Simulation summary

* BaSrLaTaO6 (Cm): SevenNet-0 (machine-learned potential) (remark: doubtful: the cell and its end members may not have kept one structure) E_mix (ref. Ba2LaTaO6 and Sr2LaTaO6, both C2/m) 6.051 meV atom⁻¹